formula  symmetry  method  remark  E_f [eV per atom]
NaAlZrO4  I-4  r2SCAN meta-GGA  -  -3.0
Sr2AuO2Br  R-3m  HSE06 hybrid DFT  doubtful: it includes the strain energy of another functional's geometry  -2.1
BaPbF6  R-3m  HSE06 hybrid DFT  -  -2.8
MgCd7SSe7  P3m1  PET-OMAD-S+D3(BJ) (machine-learned potential)  -  -0.6
In2GaAsP2  I-4m2  DFT-LDA  -  -0.2
LaCuGe2  R-3m  DFT-LDA  -  -0.5
Ca4Ir2Pt2C3N  Fmmm  DFT (PBEsol)  -  -0.3
Pb3SeTe2  P-3m1  r2SCAN meta-GGA  -  -0.6
AuInI4  I-4  MACE-MPA-0 (machine-learned potential)  -  -0.5
KBiS2  R3m  PBEsol+D3(BJ)  -  -0.9
GaBr2I  P6_3/mmc  DFT (PBEsol)  -  -0.4
SnBiTe3  R-3  r²SCAN+D3(BJ)-ATM  -  -0.2